[r²SCAN+rVV10] wurtzite-structure GaN with 8.33% of its cation sites occupied by B, (0001) growth plane, +2% biaxial strain, one quasi-random Ga44B4N48 simulation cell, free of domain walls (remark: this method missed its lab check): d33,eff of a clamped film along the film normal = 2.43 pm/V
[r²SCAN] aluminum-doped Hf0.5Zr0.5O2 in the polar Pca2_1 phase, Al on 6.25% of cation sites with compensating V_O on 1.56% of O sites, (001) layer strained biaxially by -3%, random alloy modelled by a single Hf15Zr15Al2O63 SQS, no domain walls, long axis as 1 and polarization direction as 3, fluorite taken as the nonpolar reference (remark: not checked against measurements): d33,eff of a clamped film along the film normal = -0.42 pm/V